Formula  Case  Method  Remark  Isotropic ⁵⁹Co hyperfine coupling a [MHz]  Axial ⁵⁹Co hyperfine coupling b (A∥ = a + 2b) [MHz]
m-HfO2  interstitial Co, charge +2, spin 1/2, about Ci symmetry, nucleus: Co with 4 O at 1.87 to 1.89 Å and 2 Hf at 2.53 Å, part of the defect and with the most spin  DD-PBE0 on HSE06 geometries  transition-metal guests' couplings missed their lab check; the orbital term is left out, and may be large  210  165